Simulation summary

| crystal | symmetry | method | remark | highest-frequency Γ mode without LO–TO splitting [cm⁻¹] |
|---|---|---|---|---|
| Ag6CaSr2 | P6/mmm | GGA-PBEsol | without LO-TO splitting | 168 |
| HfNb3C2N2 | Cm | GGA-PBEsol | without LO-TO splitting | 724 |
| Ca2AlTaO6 | P21/c | SevenNet-l3i5 (machine-learned potential) | without LO-TO splitting | 818 |
| Ag9Cu | C2/m | PET-OMAD-S (machine-learned potential) | without LO-TO splitting | 192 |
| FeSc5Zn4 | P4/mmm | SevenNet-l3i5 (machine-learned potential) | without LO-TO splitting | 244 |
| La3Ga3Ge | Imm2 | GGA-PBEsol | without LO-TO splitting | 238 |
| In2Al3P5 | C2 | MACE-MPA-0 (machine-learned potential) | without LO-TO splitting | 413 |
| AlCoCu5 | I4mm | SevenNet-0 (machine-learned potential) | without LO-TO splitting | 327 |
| InSnSe3 | P-1 | PET-OMat-S (machine-learned potential) | without LO-TO splitting | 187 |
| BiBrMgS2 | C2/m | PET-OMat-S (machine-learned potential) | without LO-TO splitting | 319 |
| Ag3Ga2Sr | C2/m | PET-OMat-S (machine-learned potential) | without LO-TO splitting | 207 |
| BCo2ScSi | I4mm | PET-OMat-S (machine-learned potential) | without LO-TO splitting | 532 |
| HfN2Zn | I-42d | GGA-PBEsol | without LO-TO splitting | 739 |
| C2ScSe2Y3 | P3m1 | GGA-PBEsol | without LO-TO splitting | 530 |
| scandium aluminate | P21/m | MACE-MPA-0 (machine-learned potential) | without LO-TO splitting | 743 |
| Br5CsMgRb2 | Immm | MACE-MPA-0 (machine-learned potential) | without LO-TO splitting | 170 |
| PtPd5 | C2/m | EAM (force field) | without LO-TO splitting | 218 |
| CuTi5 | Cmmm | EAM (force field) | without LO-TO splitting | 293 |
| Sc2CuSe | Cmcm | PET-OMAD-S (machine-learned potential) | without LO-TO splitting | 279 |
| Ag2ZnSiS4 | Pmn21 | GGA-PBEsol | without LO-TO splitting | 519 |
| AgCoH6K2 | P-3m1 | GGA-PBEsol | without LO-TO splitting | 1756 |
| Co2PtSi2 | P4/mbm | MACE-MPA-0 (machine-learned potential) | without LO-TO splitting | 391 |
| Co3CsO6 | C2/m | GGA-PBEsol | without LO-TO splitting | 584 |
| AgBS2 | P21 | GGA-PBEsol | without LO-TO splitting | 886 |
| YMn2Ga4 | I4/mmm | GGA-PBEsol | without LO-TO splitting | 268 |
| Au2CuNi3Sn6 | P-31m | GGA-PBEsol | without LO-TO splitting | 244 |
| CoRuSc6 | I4/mmm | MACE-MPA-0 (machine-learned potential) | without LO-TO splitting | 223 |
| Al2CoNi2Pt | P4mm | GGA-PBEsol | without LO-TO splitting | 338 |
| As2InPd7Sb2 | C2/m | GGA-PBEsol | doubtful: it relaxed to a cell whose proportions differ from the given one's by over 8%; without LO-TO splitting | 273 |
| GeMnSc | I4/mmm | PET-OMat-S (machine-learned potential) | without LO-TO splitting | 273 |
| Au3In2Pt | C2/m | GGA-PBEsol | without LO-TO splitting | 181 |
| Cr5Fe3 | Cmmm | SevenNet-l3i5 (machine-learned potential) | without LO-TO splitting | 352 |